(0001) face of ruthenium with atomic oxygen adsorbed in one of every four hcp hollows (2×2 periodicity), reaction SiMe3(NMe2) → C5H14NSi* + H* (by C-H scission, on the surface's metal atoms; SiMe3(NMe2) = (dimethylamino)trimethylsilane), slab cell with a surface area of 1.01 nm²; r2SCAN+rVV10; C–H separation at the saddle point for the bond that breaks: 1.75 Å; lower bound on the imaginary frequency along the reaction coordinate at the transition state: 729 cm⁻¹; zero-point energy correction to the transition-state energy relative to the separated reactants: -0.15 eV
bare W(110) surface, reaction MeSH → CH3S* + H* (by C-H scission; MeSH = methanethiol), slab cell with a surface area of 1.13 nm²; r2SCAN+rVV10; C–H separation at the saddle point for the bond that breaks: 1.41 Å; lower bound on the imaginary frequency along the reaction coordinate at the transition state: 1088 cm⁻¹
bare Mo(110) surface, reaction AcOH → C2H3O2* + H* (by C-H scission; AcOH = acetic acid), slab cell with a surface area of 1.12 nm²; r2SCAN+rVV10; C–H separation at the saddle point for the bond that breaks: 1.53 Å; lower bound on the imaginary frequency along the reaction coordinate at the transition state: 1035 cm⁻¹
bare Cu(100) surface, reaction SiMe3(NMe2) → C5H14NSi* + H* (by C-H scission; SiMe3(NMe2) = (dimethylamino)trimethylsilane), slab cell with a surface area of 1.01 nm²; r2SCAN+rVV10; C–H separation at the saddle point for the bond that breaks: 1.65 Å; lower bound on the imaginary frequency along the reaction coordinate at the transition state: 991 cm⁻¹; zero-point energy correction to the transition-state energy relative to the separated reactants: -0.17 eV